Compound	Symmetry	Case	Functional	Remark	Result
tetragonal Rh8Ge	I4/mmm	+1.5% isotropic strain within the (110) plane	CHGNet 0.3.0 (machine-learned potential)	-	strain-induced change in total energy 2.320 meV atom⁻¹; average of the two in-plane principal stresses (tension taken as positive) 1.762 GPa
trigonal Ga2InPAs2	P3m1	-1.5% isotropic strain within the (0001) plane	GFN1-xTB (tight binding)	-	strain-induced change in total energy 4.168 meV atom⁻¹; average of the two in-plane principal stresses (tension taken as positive) -1.887 GPa
rhombohedral Ba4BiO6	R-3c	+1.2% isotropic strain within the (10-10) plane	MACE-MPA-0 (machine-learned potential)	-	strain-induced change in total energy 2.050 meV atom⁻¹; average of the two in-plane principal stresses (tension taken as positive) 1.344 GPa
trigonal Sr3Ga3Ge2TaO14	P321	under biaxial strain of +3% in the (0001) plane, other dimensions fixed	DFT-r2SCAN	doubtful: two programs disagree under PBEsol	strain-induced change in total energy 15.67 meV atom⁻¹
triclinic V3Mn2ReCo3Pt3	P-1	-1.5% isotropic strain within the (100) plane	PET-OMat-S (machine-learned potential)	-	strain-induced change in total energy 7.280 meV atom⁻¹; average of the two in-plane principal stresses (tension taken as positive) -6.698 GPa
hexagonal SrHOF	P6_3mc	under +4.5% shear between [1-100] and [11-20]	DFT (LDA)	-	strain-induced change in total energy 0.888 meV atom⁻¹; τ 0.513 GPa
orthorhombic TiAl3Cu12	Fmm2	+0.5% [100] uniaxial strain	EAM (force field)	doubtful: it relaxed to a cell whose proportions differ from the given one's by over 8%	strain-induced change in total energy 0.120 meV atom⁻¹; tension-positive uniaxial stress 0.594 GPa
Ru2AgCu3	Amm2	+3% uniaxial strain along [001], other dimensions held	PET-OMat-S (machine-learned potential)	-	strain-induced change in total energy 7.429 meV atom⁻¹; tension-positive uniaxial stress 5.524 GPa
tetragonal Nb5CuAl4	P4/mmm	+0.8% isotropic strain within the (110) plane	PET-OMat-S (machine-learned potential)	-	strain-induced change in total energy 0.291 meV atom⁻¹; average of the two in-plane principal stresses (tension taken as positive) 0.367 GPa
hexagonal ScAuAl	P-62c	-1.6% isotropic strain within the (10-10) plane	DFT-r2SCAN	doubtful: the k-mesh, or the interpolation on it, may be too coarse	strain-induced change in total energy 5.625 meV atom⁻¹
monoclinic Fe5Co3NiPd	Cm	+1.5% [010] uniaxial strain	SevenNet-0 (machine-learned potential)	-	strain-induced change in total energy 1.219 meV atom⁻¹; tension-positive uniaxial stress 2.301 GPa
Nb12InAl3	Pmmm	+1.5% uniaxial strain along [010], other dimensions held	DFT-r2SCAN	-	strain-induced change in total energy 2.447 meV atom⁻¹; tension-positive uniaxial stress 3.615 GPa